Task: estimate the bond-order (force field) result for Cd4TeSe3 [P-43m].
Answer: energy of mixing from CdTe and CdSe in the F-43m structure 4.681 meV/atom